Simulation summary

When orthorhombic ZrMoSi (Pmmn) is calculated with r2SCAN, the states at the Fermi level per eV per atom of its element (Zr 4d) is 0.59, the states at the Fermi level per eV per atom of its element (Mo 4d) is 0.64 and the states at the Fermi level per eV per atom of its element (Si 3p) is 0.15.